Calculated properties

According to PBEsol (partly with r2SCAN force constants) + T-matrix and Boltzmann transport, Ca_Si in 3C-SiC (F-43m, no. 216) (charge state +1, 3 unpaired electrons, free-carrier scattering neglected) (remark: the same calculation in r2SCAN missed its lab check on dopants that give free carriers; the defect's scattering is probably a little low; leaves out scattering by the defect's spin or reorientation; may not be converged in the phonon mesh; from a small supercell, whose images affect the defect strongly) has a phonon thermal conductivity at 300 K and a defect density of 1 × 10¹⁷ cm⁻³ of 478 W/m·K, a lattice thermal conductivity at 300 K for a defect concentration of 1 × 10¹⁸ cm⁻³ of 450 W/m·K, a lattice heat conductivity for 1 × 10¹⁹ defects per cubic centimeter at 300 K of 354 W/m·K and a lattice thermal conductivity at 300 K for a defect concentration of 1 × 10²⁰ cm⁻³ of 177 W/m·K.